Calculated properties

| Crystal | Symmetry | Case | Method | Remark | on-site IFC of Pt (softest axis) [eV/Å²] | on-site force constant of Pt along the intermediate principal axis [eV/Å²] | on-site force constant of Pt along the stiffest direction [eV/Å²] |
|---|---|---|---|---|---|---|---|
| zinc-blende GeSi | F-43m | interstitial Pt, ordered model, neutral | hybrid DFT (HSE06) | from a small supercell, whose images affect the defect strongly; rough, as an atom is too loosely held to be harmonic | 1.8 | 9.9 | 9.9 |